YGa6Al5 intermetallic in Cmmm, orthorhombic by r²SCAN -> interband ε2 (3 eV) 12, interband ε2 (5 eV) 2.8
rhodium bismuth arsenide (RhBiAs) in P2_1/c, monoclinic by r²SCAN -> interband ε2 (3 eV) 27, interband ε2 (5 eV) 9.2
ZrTaGa intermetallic in Fmmm, orthorhombic by r²SCAN -> interband ε2 (0.5 eV) 46, interband ε2 (0.75 eV) 38, interband ε2 (1 eV) 36, interband ε2 (1.25 eV) 27, interband ε2 (1.5 eV) 26, interband ε2 (2 eV) 20
Sr2Pt2Au intermetallic in C2/c, monoclinic by r²SCAN -> interband ε2 (0.5 eV) 28, interband ε2 (0.75 eV) 30, interband ε2 (1 eV) 26, interband ε2 (1.25 eV) 16, interband ε2 (1.5 eV) 15, interband ε2 (2 eV) 14
Au2ZnAl in C2/m by r²SCAN -> interband ε2 (3 eV) 9.8, interband ε2 (5 eV) 3.1
Y3Au4Zn7 in C2/m by r²SCAN -> interband ε2 (3 eV) 9.7, interband ε2 (5 eV) 7.7
SrBi3 intermetallic in C2/m, monoclinic by r2SCAN+rVV10 -> interband ε2 (0.5 eV) 22, interband ε2 (0.75 eV) 18, interband ε2 (1 eV) 21, interband ε2 (1.25 eV) 24, interband ε2 (1.5 eV) 27, interband ε2 (2 eV) 29
iridium aluminum germanide (Ir2Al8Ge) in C2/m, monoclinic by r²SCAN -> interband ε2 (3 eV) 28, interband ε2 (5 eV) 11
Ca2NiAu intermetallic in Amm2, orthorhombic by r²SCAN -> interband ε2 (0.5 eV) 14, interband ε2 (0.75 eV) 31, interband ε2 (1 eV) 26, interband ε2 (1.25 eV) 21, interband ε2 (1.5 eV) 20, interband ε2 (2 eV) 15
MnCoIr6 intermetallic in P4/mmm, tetragonal by r²SCAN -> interband ε2 (0.5 eV) 167, interband ε2 (0.75 eV) 106, interband ε2 (1 eV) 73, interband ε2 (1.25 eV) 57, interband ε2 (1.5 eV) 47, interband ε2 (2 eV) 39
Rh2GaAl in Pmma by r²SCAN -> interband ε2 (0.5 eV) 14, interband ε2 (0.75 eV) 20, interband ε2 (1 eV) 20, interband ε2 (1.25 eV) 18, interband ε2 (1.5 eV) 17, interband ε2 (2 eV) 13
TiVWMo intermetallic in F-43m, cubic by r²SCAN -> interband ε2 (3 eV) 21, interband ε2 (5 eV) 17